Computed values

transition-state theory on rev-vdW-DF2//r2SCAN+rVV10 run on Si(111) covered by 1 ML F (one per top Si atom), etch step (*Si)3Si• + CF4(g) → (*Si)3SiF + CF3(g) (the dangling bond taking F from CF4), surface unit cell of 1.15 nm² (remark: r2SCAN+rVV10 missed its lab check on barriers; semilocal DFT tends to lower or remove radicals' barriers) finished: lg(r/s⁻¹) per free surface site at 25 °C, starting from the gas at a pressure of 1 Torr = -10.2, lg(r/s⁻¹) per free surface site at 250 °C, starting from the gas at a pressure of 1 Torr = -4.3, lg(r/s⁻¹) per free surface site at 600 °C, starting from the gas at a pressure of 1 Torr = -0.9, lg(k/s⁻¹) at 25 °C, reactant already adsorbed = -1.8
transition-state theory on ωB97M-V//r2SCAN+rVV10 run on otherwise Cl-covered Si(001)-2×1, reaction C2H4(g) → C2H4* (addition to dangling bonds; one C atom bonds to each site) at the two atoms of one dimer (bare Ge and bare Ge), 2.36 nm² cell (remark: r2SCAN+rVV10 missed its lab check on barriers) finished: log rate (base 10, s⁻¹ per free site) with the gas at 1 Torr as the initial state, at 400 °C = 4.8, log rate (base 10, s⁻¹ per free site) with the gas at 1 Torr as the initial state, at 600 °C = 4.1, log rate (base 10, s⁻¹ per free site) with the gas at 1 Torr as the initial state, at 800 °C = 3.7, log rate (base 10, s⁻¹ per free site) with the gas at 1 Torr as the initial state, at 1000 °C = 3.5, common logarithm of the rate constant in s⁻¹ for the adsorbed reactant to cross the barrier at 400 °C = 8.6, common logarithm of the rate constant in s⁻¹ for the adsorbed reactant to cross the barrier at 600 °C = 9.5
transition-state theory on HSE06-D3(BJ)//r2SCAN+rVV10 with a ωB97M-V cluster correction run on a-SiO₂ with a surface fluorine concentration of 4.1 at./nm², etch step (*O)SiF3 + CF4(g) → *OCF3 + SiF4(g) (CF4 breaking the last Si-O back bond; once the site has reacted with 1 HF), initial d(Si-F) = 1.56, 1.57, 1.57 Å and d(Si-O) = 1.61 Å at the reacting Si, 1.61 Å bond broken, cell area 1.45 nm² (remark: r2SCAN+rVV10 missed its lab check on barriers; one patch of a glass that a learned potential made; one site of one small amorphous model; the surface is metastable, as it has a lower form) finished: log10 of the rate of passage through the TS in s⁻¹ per free site from the gas-phase reactant at 1 Torr and 25 °C = -51.4, log10 of the rate of passage through the TS in s⁻¹ per free site from the gas-phase reactant at 1 Torr and 250 °C = -28.7, log10 of the rate of passage through the TS in s⁻¹ per free site from the gas-phase reactant at 1 Torr and 600 °C = -16.4, log10 of the rate constant in s⁻¹ for passage from the adsorbed state through the TS at 25 °C = -42.5
transition-state theory on rev-vdW-DF2//r2SCAN+rVV10 run on bare Ag(111), etch step NF3(g) → F (on 3 Ag) + NF2 (near the surface, with no covalent bond to it) (NF3 breaking its N-F bond), 1.15 nm² cell (remark: not checked against measurements; a structure isn't fully relaxed; the path was followed in a higher electronic state) finished: lg(r/s⁻¹) per free surface site at 25 °C, starting from the gas at a pressure of 1 Torr = 2.2, lg(r/s⁻¹) per free surface site at 250 °C, starting from the gas at a pressure of 1 Torr = 2.8, lg(r/s⁻¹) per free surface site at 600 °C, starting from the gas at a pressure of 1 Torr = 3.3, lg(k/s⁻¹) at 25 °C, reactant already adsorbed = 10.9